{"formula": "S in place of Si at the interface of C49-TiSi2(131) on Si(111)", "case": "1.3×10¹⁴ per cm²", "xc": "r2SCAN meta-GGA", "remark": "a lone dopant may differ; an idealized interface; this method failed its lab check", "energy on the substitutional site in the interior of Si relative to the main interface site [eV]": 2.09, "energy at the substitutional site in the sixth Si atomic layer relative to the main interface site [eV]": 2.23, "energy at the substitutional site in the third Si atomic layer relative to the main interface site [eV]": 1.03, "substitutional impurity energy in the first atomic plane of silicon, referenced to the principal interfacial site [eV]": 0.30, "substitutional site energy on the Si site in the first atomic layer of C49-TiSi2, relative to the main interface site [eV]": 0.00, "E_bulk − E_interface for a substitutional dopant on the Si site of C49-TiSi2, with E_interface taken at the main interface site [eV]": 1.81}
{"formula": "C in place of Ge or Si at the interface of Ge on Si(001)", "case": "1.69×10¹⁴ per cm²", "xc": "r2SCAN meta-GGA", "energy on the substitutional site in the interior of Ge relative to the main interface site [eV]": 0.41}
{"formula": "Ni dopant on the interfacial Ti site of the TiSi(101)/Si(001) contact", "case": "1.69×10¹⁴ per cm²", "xc": "HSE06 hybrid DFT", "remark": "another sort of site lies lower; a lone dopant may differ; an idealized interface; the same calculation in r2SCAN failed its lab check", "energy of an interstitial at the interface relative to the main interface site [eV]": -1.74, "ΔE vs. main interface site (Ti site, TiSi atomic layer 1) [eV]": 0.00, "site energy when replacing titanium in the second atomic layer of TiSi, with the main interface site taken as zero [eV]": 0.11, "energy at the Ti site in bulk TiSi relative to the main interface site [eV]": 0.22}
{"formula": "S in place of Ge or Si at the interface of Si0.5Ge0.5 on Si(111)", "case": "1.95×10¹⁴ per cm²", "xc": "r2SCAN meta-GGA", "remark": "the alloy is an ordered stand-in", "energy at the Ge site in bulk Si0.5Ge0.5 relative to the main interface site [eV]": 0.18}
{"formula": "Ge-on-Al or Ge-on-Ga substitutional defect at the interface of Al0.25Ga0.75As on (001) GaAs", "case": "1.56×10¹⁴ per cm²", "xc": "r2SCAN meta-GGA", "energy at the Ga site in bulk GaAs relative to the main interface site [eV]": 0.02, "E(Ga site, 7th GaAs atomic layer) − E(main interface site) [eV]": 0.02, "energy to move the dopant from the main interface site to the Ga site in the third atomic layer of GaAs [eV]": 0.05, "ΔE vs. main interface site (Ga site, GaAs atomic layer 1) [eV]": 0.02, "site energy when replacing aluminum in the second atomic layer of Al0.25Ga0.75As, with the main interface site taken as zero [eV]": 0.05, "site energy when replacing gallium in the second atomic layer of Al0.25Ga0.75As, with the main interface site taken as zero [eV]": 0.00}
{"formula": "Pt dopant on the interfacial Ti site of the TiSi(001)/Si(111) contact", "case": "1.95×10¹⁴ per cm²", "xc": "HSE06 hybrid DFT", "remark": "another sort of site lies lower; the contact is strongly strained; an idealized interface; the same calculation in r2SCAN failed its lab check", "substitutional impurity energy in the first atomic plane of silicon, referenced to the principal interfacial site [eV]": -0.51, "ΔE vs. main interface site (Ti site, TiSi atomic layer 1) [eV]": 0.00, "energy at the Ti site in bulk TiSi relative to the main interface site [eV]": 0.51}
{"formula": "As-doped CoSi2/Si(001) interface with a half-filled Co plane (As on Si site)", "case": "1.69×10¹⁴ per cm²", "xc": "HSE06 hybrid DFT", "remark": "a nearly equal site gives another shift; the contact is strongly strained; an idealized interface; the same calculation in r2SCAN failed its lab check", "energy on the substitutional site in the interior of Si relative to the main interface site [eV]": 0.78, "energy at the substitutional site in the third Si atomic layer relative to the main interface site [eV]": 0.16, "energy for Si-site substitution in the second atomic layer of Si with respect to the main interfacial site [eV]": 0.03, "substitutional impurity energy in the first atomic plane of silicon, referenced to the principal interfacial site [eV]": 0.00, "energy at the Si site in bulk CoSi2 relative to the main interface site [eV]": 0.78}
{"formula": "Li_i at the GaAs/Ge(001) heterointerface", "case": "1.55×10¹⁴ per cm²", "xc": "r2SCAN meta-GGA", "energy change on moving from the main interface site to an interstitial site in the bulk of germanium [eV]": 0.11, "energy of an interstitial at the interface relative to the main interface site [eV]": 0.00, "energy of an interstitial in bulk GaAs relative to the main interface site [eV]": 0.26}